We ran ωB97X-D3(BJ) on gaseous Co(NH2)⁻ (quartet, anion of: amidocobalt) and found that its harmonic wavenumber of normal mode 1 of 6 in order of increasing frequency is 361 1/cm, its harmonic wavenumber of normal mode 2 of 6 in order of increasing frequency is 516 1/cm, its harmonic wavenumber of normal mode 3 of 6 in order of increasing frequency is 553 1/cm, its harmonic wavenumber of normal mode 4 of 6 in order of increasing frequency is 1537 1/cm, its harmonic wavenumber of normal mode 5 of 6 in order of increasing frequency is 3471 1/cm and its harmonic wavenumber of normal mode 6 of 6 in order of increasing frequency is 3559 1/cm.

We ran transition-state theory on optB88-vdW//r2SCAN+rVV10 on the reaction O-H* + SiH3Cl → O-SiH3* + HCl on OH-terminated amorphous SiO2 (4.1 OH nm⁻²) (1.45 nm² cell, gas at 10 Pa) (remark: not checked against measurements; one patch of a glass that a learned potential made; the reference surface relaxed to a lower form; the slab has a lower form) and found that its −k_B d ln k_des/d(1/T) of the gaseous product at 250 °C is 0.36 eV and its 250 °C desorption rate constant of the gaseous product, as log10(k/s⁻¹) is 11.7.

When the band of the Si-N stretch of NH2 bonded to Hf and Si (one mode per cell) at the reacting site after the step N-H* + HfCl4 → N-HfCl3* + HCl on Si(100)-(2×1) with coadsorbed NH2 and H (one pair per dimer, all NH2 along one edge of the dimer row) (1.2 nm² cell) is calculated with r2SCAN+rVV10 (remark: not checked against measurements; this method's intensities are noisy on Si and Ge, and weak ones by twofold or more; the product may have lower forms), the infrared intensity per cell for polarization perpendicular to the surface is 15 km/mol.

When an As dangling bond (back-bonds to one As, one Ga and one In) near Al2O3 on In0.5Ga0.5As(001) with an As-terminated surface (1.4 Å into the In0.5Ga0.5As from interface 2, the lower As-terminated (001) face of In0.5Ga0.5As against Al2O3, total charge 0, reaction: among the atoms of As• + HCl, a step that breaks As-H and forms As-H) is calculated with r2SCAN+rVV10 (remark: one path at one site in one model; not checked against measurements), the energy of the initial state with respect to the neutral dangling bond plus free HCl is -1.17 eV, the energy of the final state with respect to the neutral dangling bond plus free HCl is -1.29 eV and the energy of the separated products relative to the separated reactants is 1.60 eV.

We ran harmonic transition-state theory on r2SCAN+rVV10//rev-vdW-DF2 on the Langmuir–Hinshelwood step Al(CH3CH(CH2)CH3)* + H* → Al* + CH3CH(CH3)CH3* on IrAl(110) (Al/Ir termination) (remark: the same calculation in rev-vdW-DF2 missed its lab check on barriers) and found that its log10 of the forward rate coefficient in s⁻¹ per surface site at 200 °C, for unit coverages of the reactants is -7.4, its log10 of the forward rate coefficient in s⁻¹ per surface site at 300 °C, for unit coverages of the reactants is -4.0, its log10 of the forward rate coefficient in s⁻¹ per surface site at 400 °C, for unit coverages of the reactants is -1.5 and its log10(k_rev/s⁻¹) at 300 °C, per site at unit coverages is 3.6.

We ran ωB97M-V//ωB97X-D3(BJ) on the gas-phase dissociative ionization e⁻ + AlBr3(SMe2) → AlBr2(SMe2)⁺ + Br + 2 e⁻ (remark: not checked against measurements) and found that its 0 K thermochemical threshold energy is 10.37 eV.

When the third transition state (TS3) in the mechanism by which H2SO4 breaks the Ga–As bond of Ga(OH)2(H2O)-AsH2 (a cluster representing GaAs) in water (3 further explicit waters, etchant at 1 mol/L, its parts already together, a path on which the metal first binds the new group; at this point: Ga-As breaks) is calculated with ωB97M-V/SMD//B3LYP-D4, the Wiberg index of the scissile Ga–As bond to the leaving group is 0.19, the IAO atomic charge at the Ga centre is 1.29 e and the IAO partial charge of the leaving arsenic atom is 0.18 e.

When an O atom (bonded to 3 Ga; 2.35 Å from the defect) at interstitial H (charge -1; as H on metal; nearest metals Ga at 1.5 Å, Ga at 2.5 Å, Zn at 2.8 Å, Ga at 3.3 Å and Ga at 3.4 Å) in InGaZnO4 in a low-density amorphous state at 5.53 g/cm³ is calculated with r2SCAN (remark: such values missed their lab check; a learned potential made the glass; usually not the lowest form at this charge; includes a lasting rearrangement of the glass), the ¹⁷O quadrupole coupling C_Q (eQV_zz/h) is 6.33 MHz and the η (EFG) is 0.27.